| crystal | space group | case | theory | remark | result |
|---|---|---|---|---|---|
| Sb2Te3 | - | Te recoil, tetradymite structure, bonded to 3 Sb, 140-atom cell at 0 K, at r2SCAN+rVV10's lattice, kicked about 3° off [0001], 53° from pointing at a bonded neighbour, on a line that passes 2.3 Å from the Te atom 3.8 Å ahead, one trajectory after a recoil of 11.9 eV | PBEsol on r2SCAN geometries | not checked against measurements | max. PE over trajectory frames (perfect lattice taken as zero) 7.68 eV |
| BN | - | B recoil, hexagonal BN structure, bonded to 3 N, 192-atom cell at 0 K, at r2SCAN+rVV10's lattice, kicked along [-0.54 -0.46 1 0.4], 43° from pointing at a bonded neighbour, on a line that passes 0.8 Å from the B atom 5.0 Å ahead, one trajectory after a recoil of 32.6 eV | r2SCAN molecular dynamics | - | PE at 23.41 fs, referenced to the perfect lattice 23.07 eV; PE at 34.01 fs, referenced to the perfect lattice 24.89 eV; PE at 50.78 fs, referenced to the perfect lattice 26.34 eV; PE at 75.96 fs, referenced to the perfect lattice 23.92 eV; PE at 113.91 fs, referenced to the perfect lattice 23.03 eV; PE at 172 fs, referenced to the perfect lattice 21.24 eV |
| cubic AlSb | F-43m, No. 216 | Sb recoil, bonded to 4 Al, 144-atom cell at 0 K, kicked about 3° off [-1-1-1], 3° from pointing at a bonded neighbour, on a line that passes 0.1 Å from the Al atom 2.7 Å ahead, one trajectory after a recoil of 10.9 eV | RPBE on r2SCAN geometries | not checked against measurements | max. PE over trajectory frames (perfect lattice taken as zero) 7.65 eV |
| cubic GaP | F-43m, No. 216 | P recoil, bonded to 4 Ga, 144-atom cell at 0 K, kicked along [0.75 0.4 1], 54° from pointing at a bonded neighbour, on a line that passes 1.3 Å from the P atom 3.6 Å ahead, one trajectory after a recoil of 14.3 eV | r²SCAN | not checked against measurements | max. PE over trajectory frames (perfect lattice taken as zero) 12.18 eV |
| MoS2 | - | S recoil, 2H polytype, bonded to 3 Mo, 150-atom cell at 0 K, at r2SCAN+rVV10's lattice, kicked about 3° off [0001], 47° from pointing at a bonded neighbour, on a line that passes 0.2 Å from the S atom 3.1 Å ahead, one trajectory after a recoil of 32.6 eV | RPBE on r2SCAN geometries | not checked against measurements | max. PE over trajectory frames (perfect lattice taken as zero) 23.68 eV |
| InGaZnO4 | - | O recoil, layered, Ga/Zn-ordered structure, axes b < a < c, bonded to 2 Ga and 2 Zn, 182-atom cell at 0 K, kicked along [0.39 -1 -0.17], 62° from pointing at a bonded neighbour, on a line that passes 0.5 Å from the O atom 4.2 Å ahead, one trajectory after a recoil of 14.3 eV | r²SCAN | not checked against measurements; may be off, as a trajectory didn't conserve energy well; may depend on the k-points and the cell's size | max. PE over trajectory frames (perfect lattice taken as zero) 11.36 eV |
| hexagonal GaN | P63mc, No. 186 | N recoil, wurtzite structure, bonded to 4 Ga, 192-atom cell at 0 K, kicked about 3° off the line of one of its bonds, towards that neighbour, 3° from pointing at a bonded neighbour, 71° from the c axis, on a line that passes 0.1 Å from the Ga atom 1.9 Å ahead, one trajectory after a recoil of 29.7 eV | r2SCAN molecular dynamics | - | PE at 25.94 fs, referenced to the perfect lattice 10.37 eV; PE at 39 fs, referenced to the perfect lattice 20.00 eV; PE at 58.17 fs, referenced to the perfect lattice 20.29 eV; PE at 88.88 fs, referenced to the perfect lattice 23.60 eV; PE at 132.32 fs, referenced to the perfect lattice 20.18 eV; PE at 195.67 fs, referenced to the perfect lattice 14.44 eV |
| Si2N2O | - | recoiling O atom, sinoite structure, axes c < b < a, bonded to 2 Si, 200-atom cell at 0 K, kicked along [-0.15 1 0.99], 64° from pointing at a bonded neighbour, on a line that passes 0.7 Å from the O atom 3.3 Å ahead, one trajectory after a recoil of 15.7 eV | r2SCAN molecular dynamics | - | PE at 2.45 fs, referenced to the perfect lattice 0.51 eV; PE at 4.09 fs, referenced to the perfect lattice 1.21 eV; PE at 5.74 fs, referenced to the perfect lattice 1.95 eV; PE at 8.3 fs, referenced to the perfect lattice 3.41 eV; PE at 12.88 fs, referenced to the perfect lattice 7.33 eV; PE at 18.48 fs, referenced to the perfect lattice 10.39 eV |
| InP | F-43m | recoiling In atom, bonded to 4 P, 144-atom cell at 0 K, kicked along [-1 -0.72 0.65], 11° from pointing at a bonded neighbour, on a line that passes 0.5 Å from the P atom 2.5 Å ahead, one trajectory after a recoil of 17.2 eV | RPBE on r2SCAN geometries | not checked against measurements | max. PE over trajectory frames (perfect lattice taken as zero) 12.71 eV |